DFT results

[MACE-MPA-0 (machine-learned potential)] NiAs-type PdSb, +4.5% biaxial strain parallel to (10-10), zero out-of-plane strain: lowest zone-center optical phonon frequency (negative if imaginary) = 52.25 cm-1
[PBE+D3(BJ)] Ga3AlP3As (space group Cm): computed bandgap energy = 1.35 eV
[SevenNet-0 (machine-learned potential)] In3Na5O4 (space group C2/m): bulk modulus B = 40 GPa
[PBEsol] AlGa2N3 (space group Imm2): lowest zone-center optical phonon frequency (negative if imaginary) = 173.5 cm-1, orientationally averaged electronic relative permittivity εr,∞ = 5.439, polarization-averaged long-wavelength refractive index = 2.332
[HSE06@PBE] Ca2OF2 (space group Cmmm), at the lattice parameters of Sr2OF2: computed bandgap energy = 4.49 eV
[MACE-MPA-0 (machine-learned potential)] SnGe4Si (space group P3m1): arithmetic mean of the Voigt and Reuss shear moduli = 30.35 GPa, VRH Young's modulus = 78.72 GPa, C11 = 108.2 GPa, C12 = 44.16 GPa, C13 = 39.39 GPa, C33 = 119.0 GPa
[PBEsol] YScGaN3 (space group P3m1): average volume per atom = 11.6 A^3/atom
[MACE-MPA-0+D3(BJ) (machine-learned potential)] InGa3TeSe3 (space group P3m1), at 6 GPa: average volume per atom = 23.2 A^3/atom